Computed values

Compound; Symmetry; System; Method; Remark; Result; experiment
Ga4PAs3; P-4m2, tetragonal; in the unit cell of Al4PAs3; r²SCAN; -; "average nearest-neighbor distance 2.428 Å; average Ga-site bond length (4 nearest neighbors) 2.436 Å"; -
KInCl3; R3; +1% biaxial strain in the (0001) plane; GW (G0W0 from HSE06); -; calculated energy band gap 4.6 eV; -
NaKSbH; P3m1, trigonal; -; vdW-DF2; -; formation energy -0.4 eV per atom; -
Si5GeSn4; R3m, rhombohedral; at 1 GPa; HSE06; doubtful; calculated smallest valence-to-conduction band gap at the same k-point 0.277 eV; -
SnPtCa; P4/nmm, tetragonal; -; HISS; -; lowest optical phonon frequency at Γ (imaginary shown as negative) -34.34 cm^-1; -
LiNbO3-type ZnSnO3; R3c; -; r2SCANh; -; calculated energy band gap 2.9 eV; band gap = 3.4 eV
RbAg3Te2; P-3m1; -0.8% biaxial strain in the (0001) plane; PBEsol; -; ε(0) 8; -
Zn4HgTe5; R3m, rhombohedral; at 0.5 GPa; r²SCAN; -; mean atomic volume 30 A^3/atom; -